DFT results

Crystal; System; Functional; Remark; Result
AlMe2(O-i-Pr) on the bare Cu(100) surface; molecularly adsorbed at 0.99 per nm²; r2SCAN+rVV10; -; "net Bader charge on the adsorbate 0.06 e; work function change on adsorption -0.68 eV"
SiHCl3 adsorbed on fluorinated rutile SnO2(110) with 4.7 terminal and 4.7 bridging F per nm²; molecularly adsorbed at 0.78 per nm²; r2SCAN+rVV10; at best metastable, as a reacted form is lower in r2SCAN+rVV10; "net Bader charge on the adsorbate 0.05 e; vacuum level shift on adsorption -0.38 eV"
H adatom on Ru(0001) precovered with 2.9 PF3 per nm²; simulation cell of 1.02 nm² in the surface plane; rev-vdW-DF2; -; "net Bader charge on the adsorbate -0.25 e; work function change on adsorption -0.01 eV; highest harmonic wavenumber of the adsorbate 1106 cm-1"
hexafluorobutadiene adsorbed on chlorinated rutile TiO2(110), with 2.6 terminal Cl and 2.6 bridging Cl per nm²; molecularly adsorbed at 0.87 per nm²; r2SCAN+rVV10; -; "net Bader charge on the adsorbate -0.01 e; vacuum level shift on adsorption -0.70 eV"
SiHCl3 adsorbed on silicon-terminated RhSi(011) with the MnP structure (lattice axes b < a < c) and a precoverage of 12.6 Si per nm²; simulation cell of 1.58 nm² in the surface plane; rev-vdW-DF2; the search may have missed a lower arrangement of the layer; "net Bader charge on the adsorbate -0.07 e; work function change on adsorption 0.13 eV; highest harmonic wavenumber of the adsorbate 2214 cm-1"
CH3C(CH)CH3 on Al-terminated D0₂₃-ZrAl3(110); -; rev-vdW-DF2; -; "net Bader charge on the adsorbate -0.94 e; work function change on adsorption (one adsorbate per 1.47 nm²) -0.47 eV; highest harmonic wavenumber of the adsorbate 3027 cm-1"
NH3 adsorbed on Mo(321) with a precoverage of 2.7 CH2CHCH2 nm⁻²; simulation cell of 1.11 nm² in the surface plane; rev-vdW-DF2; -; "net Bader charge on the adsorbate 0.02 e; work function change on adsorption -0.16 eV; highest harmonic wavenumber of the adsorbate 3426 cm-1"
CH3C(C)C(C)CH3 adsorbed on the Ru/Si-terminated (110) facet of RuSi with CsCl-type structure at an Si precoverage of 14.4 per nm²; simulation cell of 0.97 nm² in the surface plane; rev-vdW-DF2; "the surface itself rearranges; the layer rearranges into a higher form than its reference, and a lower one may exist"; "net Bader charge on the adsorbate -3.74 e; work function change on adsorption -0.52 eV; highest harmonic wavenumber of the adsorbate 3041 cm-1"
Ni(CO)4 adsorbed on Si-terminated NiSi2(111) precovered with 5.2 CH3 per nm²; 1.15 nm² cell; rev-vdW-DF2; -; "net Bader charge on the adsorbate -0.05 e; work function change on adsorption -0.06 eV; highest harmonic wavenumber of the adsorbate 2098 cm-1"
SiI2 adsorbed on Si-terminated Mo3Si(110) precovered with 14.8 F per nm²; simulation cell of 1.35 nm² in the surface plane; rev-vdW-DF2; "the surface itself rearranges; the layer has a lower arrangement that the search missed; may include a further rebuilding of the surface"; "net Bader charge on the adsorbate 0.27 e; work function change on adsorption -0.33 eV; highest harmonic wavenumber of the adsorbate 379 cm-1"
Al(CH3)2Cl adsorbed on the mixed aluminum/cobalt-terminated (110) face of CoAl already covered with 6.6 CO species per square nanometer; simulation cell of 0.91 nm² in the surface plane; rev-vdW-DF2; -; "net Bader charge on the adsorbate 0.07 e; work function change on adsorption -0.25 eV; highest harmonic wavenumber of the adsorbate 3012 cm-1"
Ni(dmap) adsorbed on Al-terminated NiAl(100); dmap: 1-dimethylamino-2-propoxide; rev-vdW-DF2; -; "net Bader charge on the adsorbate -2.35 e; work function change on adsorption (one adsorbate per 1.0 nm²) -1.23 eV; highest harmonic wavenumber of the adsorbate 3047 cm-1"